DFT results

Crystal & Symmetry & System & Method & Remark & Ballistic conductance normalised to width [G₀/nm] & Conductance per unit cross-section in the ballistic limit [×10¹⁵ S/m²] & Ballistic conductance per area normalized to the bulk value & Electrical conductivity normalized to the bulk value for the same constant relaxation time & Ballistic conductance normalised by that of the bare film for the same transport direction \\
\hline
cubic CoSi$_{2}$ & Fm-3m, cubic & freestanding (100) thin film (t = 0.71 nm), 5 atomic layers thick, Si-terminated top and bottom, top side covered with 7.1 ordered O adatoms per nm², current in the [011] direction at 300 K & PBEsol on rescaled r²SCAN geometries & not checked against measurements & 6.07 & 0.664 & 0.825 & 0.494 & 0.895 \\